marcasite chromium diantimonide(101) slab, terminated by Sb over Cr / DFT (r2SCAN) / average surface stress (f_xx + f_yy)/2 (positive in tension) -0.7 N/m
Tutton salt Rb2Mn(SO4)2·6H2O(001) slab, terminated by H (out of OH2) over a half layer of H, OH (out of OH2) and 2 O / r2SCAN+U / average surface stress (f_xx + f_yy)/2 (positive in tension) 0.2 N/m
CoCu2Sr2O2S2(001) slab in I4/mmm, terminated by a half layer of Cu over S / DFT (r2SCAN) / average surface stress (f_xx + f_yy)/2 (positive in tension) -1.0 N/m
TaTi4C5(110) slab in I4/m, terminated by TiC over TiC and TaC / DFT (r2SCAN) / average surface stress (f_xx + f_yy)/2 (positive in tension) 0.2 N/m